Computed values

At the DFT-HSE06 level, the Al_B–v_N complex in h-boron nitride (at the measured lattice, charge 0, spin 1/2, about C2 symmetry, nucleus: B with 3 N at 1.44 Å, 2.47 Å from the atom with the most spin, mean of 2 alike) (remark: in a test radical the isotropic part was over 25% off the all-electron value) shows an isotropic ¹¹B hyperfine coupling constant of 14.2 MHz and a dipolar hyperfine coupling T of ¹¹B (A∥ = a_iso + 2T) of 1.72 MHz.